Computed values

Calculations on an In atom (neighbours O at 2.01, 2.10, 2.21, 2.23 and 2.28 Å; nearest metal Zn at 3.01 Å; 2.24 Å from the defect) at an O vacancy (charge +1; the missing O was bonded to 1 In, 1 Ga and 2 Zn; nearest metals Zn at 1.9 Å, Zn at 1.9 Å, In at 2.2 Å, Ga at 2.9 Å and Ga at 3.6 Å) in amorphous In-Ga-Zn oxide (In:Ga:Zn = 1:1:2) with LAK on r²SCAN geometries (remark: a learned potential made the glass; it may ionize in a larger cell; this form is never the stable one in HSE06) yield a net s spin on the atom (in its PAW sphere) of 0.004 electrons, a net p spin on the atom (in its PAW sphere) of 0.009 electrons and a net d spin on the atom (in its PAW sphere) of 0.009 electrons.